| crystal | symmetry | system | measured | method | remark | result |
|---|---|---|---|---|---|---|
| Zn2SiO4 | P-3m1 | - | Zn2SiO4 (willemite, R-3): band gap 5.4 eV | HSE06 | - | theoretical band gap 4.35 eV |
| lithium tin bromide (LiSn2Br5) | P1, #1 | - | - | HSE06 | - | theoretical smallest direct gap 2.523 eV |
| Sn3N4 | R-3m | - | - | PET-OMAD-S (machine-learned potential) | - | lowest optical phonon at the zone centre (negative if imaginary) -73.35 cm⁻¹ |
| In2GaN3 | P3m1 | - | - | LDA | - | volume 13.8 Å³/atom |
| Mg2Cu3S4Te | R3m | - | - | LDA | - | volume 20.2 Å³/atom |
| Ca-Mg-Sc-In compound CaMgSc4In6 | C2/m, #12 | - | - | optB88-vdW | - | theoretical band gap 0.00 eV |
| Sn3Si5 | R3m | at 4 GPa | - | MS1 | - | volume 24.2 Å³/atom |
| InSbO3 | R3m, #160 | at 1.5 GPa | - | r²SCAN+D3(BJ)-ATM+SOC | - | volume 15.3 Å³/atom |
| ordered Cd0.5Hg0.25Zn0.25Se | R3m, #160 | - | - | LDA | doubtful: the gap is so narrow that the bands may be crossed or inverted | theoretical band gap 0.11 eV |
| La-Li-Bi compound LaLiBi2 | P4/nmm, #129 | on the lattice of LaPdBi2 | - | r²SCAN | - | theoretical band gap 0.00 eV |
| BiSAt | P21/m | - | - | PBEsol | doubtful: it includes the strain energy of another functional's geometry | energy of formation -0.45 eV/atom |
| thallium silver rhodium hydride (Tl2AgRhH6) | P-3m1, #164 | - | - | PET-OMAD-S (machine-learned potential) | - | energy of formation 0.04 eV/atom |
| rubidium sodium thorium oxide (Rb2Na2ThO4) | C2/m, #12 | - | - | SevenNet-l3i5 (machine-learned potential) | - | volume 20.2 Å³/atom |
| ordered PbSbO2Br0.5Cl0.5 | Amm2, #38 | -1.6% uniaxial strain along [001] | - | CHGNet 0.3.0 (machine-learned potential) | doubtful: it relaxed to a cell whose proportions differ from the given one's by over 8% | energy relative to the unstrained cell 0.294 meV/atom; uniaxial stress, positive in tension -0.287 GPa |
| MnCoAs4 | P2/m | - | - | PBEsol | - | volume 15.0 Å³/atom |
| Ca2Sn2AsP | P4mm | - | - | PBEsol | - | elastic constant C33 103.4 GPa; elastic constant C44 21.65 GPa; Drude plasma energy (mean over directions) 4.365 eV; Drude plasma energy (in the basal plane) 5.145 eV; Drude plasma energy (along c) 2.055 eV; resistivity times mean free path, ρλ (mean over directions) 24.82 10⁻¹⁶ Ω m² |
| potassium cadmium antimonide (KCdSb) | P6_3/mmc, #194 | - | - | PET-OMAD-S+D3(BJ) (machine-learned potential) | - | lowest optical phonon at the zone centre (negative if imaginary) -25.29 cm⁻¹ |
| WRu2Si | P4/mmm | - | - | PET-OMAD-S (machine-learned potential) | - | shear modulus (Hill average) 137.5 GPa; Young's modulus (Hill average) 355.8 GPa; elastic constant C11 503.1 GPa; elastic constant C12 150.1 GPa; elastic constant C13 214.3 GPa; elastic constant C33 431.9 GPa |
| ZnCd5S2Te4 | P3m1, #156 | - | - | PBEsol | doubtful: the gap is so narrow that the bands may be crossed or inverted | theoretical band gap 0.14 eV |
| Fe6PbSi | P4/mmm | - | - | PET-OMat-S (machine-learned potential) | - | energy of formation 0.09 eV/atom |
| In2Ga2BNP4 | Cm | - | - | PBEsol | - | energy of formation -0.13 eV/atom |
| tin iodide (SnI2) | P3m1, #156 | - | - | rVV10 | - | lowest optical phonon at the zone centre (negative if imaginary) 16.46 cm⁻¹ |
| Rb3SeO4H | P-43m, #215 | - | - | SG4 | - | volume 22.2 Å³/atom |
| Ti3Cu4Si2 | P-62m | - | - | optB88-vdW | - | energy of formation -0.38 eV/atom |